Calculated properties

crystal	space group	system	method	remark	result
MgScPt	Pnma	neutral scandium-on-magnesium antisite, relative to the pure elements, supercell of 24 atoms	rev-vdW-DF2	doubtful: it includes the strain energy of another functional's geometry	formation energy -0.2 eV
Rb4In4Po3Te	Cm	-	r2SCAN	-	E_f -0.7 eV atom⁻¹